Calculated properties

| formula | system | theory | remark | result |
|---|---|---|---|---|
| H-terminated Si(100)-(2×1) (one H per dimer atom) | etch step (*Si)2(*SiH)SiF + HF(g) → (*Si)2SiF2 + *SiH2 (HF breaking the Si-Si dimer bond; biaxially strained by +2%), cell area 1.23 nm² | HSE06-D3(BJ)//r2SCAN+rVV10 | not checked against measurements | adsorption energy before reaction (negative if bound) -0.34 eV; reaction energy (from the separated reactants to the product) -1.44 eV |
| hydroxylated α-cristobalite SiO2(101) (4.9 OH/nm², single silanols) | etch step (*O)3Ge(OH) + HF(g) → (*O)3GeF + H2O(g) (HF replacing OH; Ge in place of the reacting Si atom), cell area 1.63 nm² | HSE06-D3(BJ)//r2SCAN+rVV10 with a ωB97M-V cluster correction | not checked against measurements | adsorption energy before reaction (negative if bound) -0.59 eV; reaction energy (from the separated reactants to the separated products) -0.11 eV; reaction energy (from the separated reactants to the adsorbed products, before desorption) -0.78 eV; desorption energy of the gaseous product 0.67 eV |